Compound; Space group; Case; Functional; Remark; Result
Gd,Ta-codoped polar orthorhombic Hf₀.₅Zr₀.₅O₂ (Pca2₁) with 6.25% Gd and 6.25% Ta on the cation sites; -; stress-free, one quasi-random Hf14Zr14Gd2Ta2O64 cell, uniform polarization reversal through the tetragonal structure; HSE06 on r²SCAN+rVV10 geometries; "not checked against measurements; probably an upper bound"; polarization reversal barrier 47.4 meV per formula unit
the reaction CH2CHCHCH2O* → CH2CHCHCHO* + H* on Rh(111); -; -; rev-vdW-DF2; this method missed its lab check; barrier height from the adsorbed reactant to the transition state 0.24 eV
reaction cyclo[C(CF3)CHC(CF3)OSiO]* → SiOC(CF3)(CHC(CF3)(O))* on Ir(211); -; -; harmonic transition-state theory on rev-vdW-DF2; this method missed its lab check on barriers; "lg(k_fwd/s⁻¹) at 200 °C 7.0; lg(k_fwd/s⁻¹) at 300 °C 8.0; lg(k_fwd/s⁻¹) at 400 °C 8.7; log₁₀ of the backward rate constant k_b (s⁻¹) at 300 °C 8.1"
LaRh3B2; P6/mmm; r2SCAN structure; HSE06; -; Fermi velocity averaged over the Fermi surface 6.61 ×10⁵ m/s